{"formula": "oxygen vacancy with incorporated fluorine near the interface between amorphous ZrO2 and the amorphous Al2O3 beneath it", "case": "at a depth of 5.2 Å in amorphous Al2O3 from interface 1", "xc": "r2SCAN", "remark": "one site in one model; a nearby site is lower; a lower state of another sort isn't counted; not checked against measurements", "passivation reaction energy referenced to F2 molecules, with the Fermi level at mid-gap of amorphous ZrO2 (negative = exothermic) [eV]": -6.37, "defect passivation energy using HF precursor, 1/2 H2 released, mid-gap Fermi level of amorphous ZrO2 (negative = energy released) [eV]": -3.56}
{"formula": "regular C-C bond with added F near the SiO2/4H-SiC interface (polar faces, model 4)", "case": "4H-SiC(0001) Si-face/SiO2, interface no. 1, 1.1 Å on the semiconductor side", "xc": "HSE06", "remark": "one site in one model; the passivant doesn't stay bonded at the defect; its depth differs with its charge; not checked against measurements", "passivation energy E_pass vs. F2 molecules at E_F = E_v + E_g/2 of 4H-SiC (exothermic if negative) [eV]": -1.54, "ΔE_pass for HF → 1/2 H2 passivation (exothermic < 0), E_F at midgap of 4H-SiC [eV]": 1.36}
{"formula": "C_O + F near the interface of amorphous SiO2 on amorphous InGaZnO4", "case": "at a depth of 5.4 Å in amorphous InGaZnO4 from interface 1", "xc": "HSE06", "remark": "one site in one model; includes a wider rearrangement of the stack; a lower state of another sort isn't counted; an unsure charge correction; not checked against measurements", "passivation reaction energy referenced to F2 molecules, with the Fermi level at mid-gap of amorphous InGaZnO4 (negative = exothermic) [eV]": -3.91, "defect passivation energy using HF precursor, 1/2 H2 released, mid-gap Fermi level of amorphous InGaZnO4 (negative = energy released) [eV]": -1.01}
{"formula": "F-decorated V_O near the interface between the (001) face of monoclinic HfO2 and amorphous SiO2", "case": "at a depth of 2.0 Å in amorphous SiO2 from interface 1", "xc": "HSE06", "remark": "one site in one model; not checked against measurements", "passivation reaction energy (negative if exothermic) exchanging atoms with F2 molecules (Fermi level at mid-gap of monoclinic HfO2) [eV]": -4.71, "passivation reaction energy (negative if exothermic) from HF, releasing 1/2 H2 (Fermi level at mid-gap of monoclinic HfO2) [eV]": -1.81}